Simulation summary

r2SCAN+rVV10//rev-vdW-DF2 gives SiBr2Cl on Si-terminated hexagonal MoSi2(10-11) (remark: the same calculation in rev-vdW-DF2 missed its lab check; the surface itself rearranges) a formation energy (against HCl(g), SiH4(g), HBr(g) and H2(g)) of -3.30 eV.

rev-vdW-DF2 gives CH2N adsorbed on Al-terminated Al3Ta(110) (remark: this method missed its lab check) a formation energy (against CH4(g), NH3(g) and H2(g)) of 0.95 eV.

r2SCAN+rVV10//rev-vdW-DF2 gives CCO adsorbed on Mo(111) (remark: the same calculation in rev-vdW-DF2 missed its lab check) a formation energy (against CH4(g), H2O(g) and H2(g)) of 1.53 eV.

r2SCAN+rVV10//rev-vdW-DF2 gives adsorbed C atom on Ti5Si3(0001) with mixed Si–Ti termination (remark: the same calculation in rev-vdW-DF2 missed its lab check; run without spin, with rev-vdW-DF2's change with spin added; the program warned about an electronic state) a formation energy (against CH4(g) and H2(g)) of 1.00 eV.

HISS predicts that the fluorine-on-oxygen substitutional defect in amorphous indium-gallium-zinc oxide (In:Ga:Zn molar ratio of 1:3:2) (host O site with Ga/In/In/Zn neighbours originally at 1.85/2.06/2.12/2.47 Å, EF at CB minimum, w.r.t. ½F2 and ½O2) (remark: a learned potential made the glass; not checked against measurements; one site in one model) has a formation energy (charge +1) of 0.25 eV.

r2SCAN+rVV10//rev-vdW-DF2 predicts that SiCl on Si-terminated CoSi2(111) with 10.8 O atoms per nm² preadsorbed (supercell area of 1.12 nm²) (remark: the same calculation in rev-vdW-DF2 missed its lab check on clean surfaces; the surface itself rearranges; the layer rearranges into a lower form than its reference; an adsorbed state may be short-lived; the layer has a lower arrangement that the search missed; may include a further rebuilding of the surface) has a formation energy (against SiH4(g), HCl(g) and H2(g)) of -1.30 eV and a change in adsorption energy from the clean surface (positive if weaker) of 0.49 eV.

r2SCAN predicts that N-vacancy defect near the interface between Si3N4 and Si(111) (a-Si3N4, 5.1 Å from interface 2, 3-Si-bonded site, EF at Si VBM, chemical potential from the N2 molecule) (remark: one site in one model; not converged with the cell's size; not checked against measurements) has a formation energy (charge +1) of 1.97 eV, a formation energy (charge 0) of 3.42 eV and a formation energy (charge -1) of 3.66 eV.

rev-vdW-DF2 predicts that CHNH adsorbed on Si-terminated ZrSi2(021) (axes c < a < b) (remark: this method missed its lab check) has a formation energy (against CH4(g), NH3(g) and H2(g)) of 0.95 eV.

HISS predicts that one added water molecule (whole or as two hydroxyls) in amorphous In-Ga-Zn oxide (In:Ga:Zn = 10:1:1) (at a site beside a void where it rests at charge 0 as two hydroxyls, with O bonded to In at 2.12 Å, In at 2.29 Å, In at 2.30 Å, and O bonded to In at 2.09 Å, In at 2.14 Å, Fermi level at the conduction band minimum, against water vapour) (remark: a learned potential made the glass; not checked against measurements, and a related check on crystals missed; without dispersion; one site in one model) has a formation energy (charge 0) of -1.13 eV.

DD-PBE0 predicts that N2 as a molecular interstitial in an amorphous oxide with cation composition Ga:Zn = 1:2 (next to a void, where at charge 0 it settles as molecular N2, both N atoms lacking metal bonds, Fermi level at the bottom of the conduction band, N2 gas as the reference state) (remark: a learned potential made the glass; not checked against measurements; without dispersion; one site in one model) has a formation energy (charge 0) of 0.49 eV.

HISS gives interstitial F in amorphous In-Ga-Zn oxide (In:Ga:Zn = 3:1:2) (at a site where it rests at charge -1 as a fluoride ion, with F bonded to In at 2.26 Å, In at 2.27 Å, In at 2.48 Å, Fermi level at the conduction band minimum, against ½F2) (remark: a learned potential made the glass; not checked against measurements; one site in one model; includes a lasting rearrangement of the glass) a formation energy (charge -1) of -3.26 eV.

HSE06 (relaxed in HSE06) gives the fluorine-on-oxygen substitutional defect in amorphous indium-gallium-zinc oxide (In:Ga:Zn molar ratio of 2:1:2) (EF at CBM, vs. ½F2 and ½O2, original O-site coordination: 1 Zn (1.97 Å) + 2 In (2.04, 2.09 Å)) (remark: a learned potential made the glass; not checked against measurements; one site in one model) a formation energy (charge +1) of -1.40 eV and a formation energy (charge -1) of 1.45 eV.